According to DD-PBE0 on HSE06 geometries, the Ti_{In}–Zn_{In} center in cubic In2O3 (charge +1, spin 1/2, on the In site with 6 O at a mean 2.19 Å and the In site with 6 O at a mean 2.19 Å, about C1 symmetry, nucleus: In with 6 O at 2.15 to 2.26 Å, 2.26 Å from the atom with the most spin) (remark: a lower, rearranged state exists) has a C_Q(¹¹⁵In) of 169 MHz and a N↑ − N↓ in the atom's Voronoi cell of -0.005 electrons.